Computed values

## WRu2Cu in Cmcm
DFT-PBEsol results
formation energy: 0.09 eV/atom

## Bi1 S1 Sb1 Te2 in C2/m
DFT (LDA) results
remark: doubtful: it includes the strain energy of another functional's geometry
formation energy: -0.20 eV/atom